Computed values

r2SCAN predicts that ordered Ta2.5Nb2.5Rh (C2/m, No. 12) has an electronic density of states at the Fermi level N(EF) of 0.61 per eV per atom.